r²SCAN predicts that a Zn atom (with a share of the trapped electrons; neighbours O at 2.01, 2.01 and 2.01 Å; nearest metal In at 2.57 Å; 4.3 Å from the defect) at interstitial H (charge -1; as a hydroxyl; nearest metals Ga at 2.4 Å, In at 2.4 Å, Zn at 2.4 Å, In at 2.7 Å and Ga at 3.4 Å) in amorphous InGaZnO₄ quenched at 3 K/ps (remark: not checked against measurements; a learned potential made the glass; metals trap two of the electrons, and in HSE06 such forms are almost never as stable as charge +1; includes a lasting rearrangement of the glass; without the cell's charged background, about 0.2 eV higher per unit of positive charge; with the core hole its sign may differ) has an initial-state Zn 1s binding-energy shift (relative to its element's mean in the defect-free film) of 0.73 eV and an initial-state Zn 1s binding-energy shift (relative to the same atom without the defect) of 0.51 eV.